Computed values

With LDA, we obtain for a neutral Au-site vacancy (V(Au)) (site 1 of 2) in Nb13Au3 in Pmmm, No. 47 (32-atom cell) a DOS within ~0.4 eV of EF of 1.113 states/eV per atom. Calculations on Sb substituting for C (5-fold site) in rhombohedral Al4C3 in R-3m (1 in 27) with LDA (remark: doubtful: it includes the strain energy of another functional's geometry) yield a substitution energy of 5.90 eV. Calculations on Pd-site Cd (Cd(Pd)) (site 2 of 5) in ScNbPd14 in P4/mmm, No. 123 (1 in 28) with r2SCAN+SOC (remark: doubtful: it includes the strain energy of another functional's geometry) yield a substitution energy of -1.16 eV. With MACE-MPA-0+D3(BJ) (machine-learned potential), we obtain for the (110) surface of HgF2 in Fm-3m (15.7 Å film) a surface formation energy of 0.56 J m-2. With PBEsol, we obtain for LaAuZn2Ge in I4mm, No. 107 a bulk modulus B of 93 GPa. Calculations on a B8 AlP(10-10) slab (9.3 Å film) with r2SCAN+rVV10 (remark: doubtful: it includes the strain energy of another functional's geometry) yield a surface formation energy of 1.36 J m-2. Calculations on Cd2HgSe2Te in P3m1 with PBEsol yield a volume of 30.2 Å3/atom. With r2SCAN, we obtain for the (100) surface of La4Ag3Sn in I4/mmm (10.8 Å film) a DOS within ~0.2 eV of EF of 1.016 states/eV per atom. Calculations on CaNb3O8 in Cm with PBEsol+DMFT yield a largest paramagnetic-state d-shell local moment at long times of 0.328 Bohr magnetons and a largest equal-time local magnetic moment of any d shell of 1.429 Bohr magnetons. With HISS, we obtain for a sheet of Hf5S7Se3 in Cm (2 layers) a computed bandgap energy of 2.02 eV. Calculations on a sheet of LiYI4 in P2/m (2 layers) with r2SCAN yield a CBM depth below vacuum of 3.99 eV. Calculations on a Hf3NbCN2(010) slab in Imm2, No. 44 (9.0 Å film) with HSE06 (remark: doubtful: it includes the strain energy of another functional's geometry) yield a surface formation energy of 1.57 J m-2. With PBEsol, we obtain for W-site Bi (Bi(W)) in scheelite-type BaWO4 (1 in 4) a substitution energy of 8.78 eV. With LDA, we obtain for N-site S (S(N)) (site 3 of 6) in ordered Zr0.5Ti0.5N in P4mm, No. 99 (1 in 24) (remark: doubtful: it includes the strain energy of another functional's geometry) a substitution energy of 3.76 eV. With PBEsol, we obtain for As-site S (S(As)) (next to 1 As) in ordered In0.5Al0.5As in Amm2, No. 38 (1 in 18) a DOS within ~0.4 eV of EF of 0.339 states/eV per atom. Calculations on I-site S (S(I)) (next to 4 K and 2 Na) in ordered K0.6Na0.4I in Immm, No. 71 (1 in 15) with evGW@r2SCAN (remark: doubtful) yield a computed max. energy gap near EF of 4.228 eV. Calculations on a neutral Sb vacancy (next to 3 Cu) in Ba2PtCuSb2 in P-6m2 (24-atom cell, from the pure elements) with r2SCAN (remark: doubtful) yield a formation energy of 3.20 eV. With MS1, we obtain for Sn substituting for Al (site 1 of 4) in Ga2Al2NP3 in Pm (1 in 8) (remark: doubtful: it includes the strain energy of another functional's geometry) a substitution energy of 2.58 eV. With r2SCAN, we obtain for Pd2Cu3Ga8 in Cmmm, No. 65 a lattice parameter a of 8.140 Å, a lattice constant b of 12.76 Å, a c of 3.941 Å, a calculated density of 7.797 g/cm3, a mean nearest-neighbor separation of 2.527 Å and a shortest interatomic distance of 2.482 Å. Calculations on a V3PtN(100) slab in C2/m, No. 12 (13.2 Å film) with r2SCAN+SOC yield a DOS within ~0.2 eV of EF of 0.816 states/eV per atom. With v2-sregTM, we obtain for a neutral Ir vacancy in WIr3 in Pm-3m (32-atom cell) a DOS within ~0.4 eV of EF of 0.694 states/eV per atom. With r2SCAN-L, we obtain for PdPt3Sn8 in Pm-3m, No. 221 (remark: doubtful) a DOS within ~0.4 eV of EF of 0.423 states/eV per atom. With MACE-MPA-0 (machine-learned potential), we obtain for a neutral Cu vacancy (5-fold site) in MgLa2Cu3Zn4 in P-4m2 (30-atom cell, from the pure elements) a formation energy of 0.70 eV. Calculations on a Hf4IrAu(110) slab in P4/mmm, No. 123 (6.8 Å film) with r2SCAN+D3(BJ) (remark: doubtful: it includes the strain energy of another functional's geometry) yield a surface formation energy of 2.29 J m-2.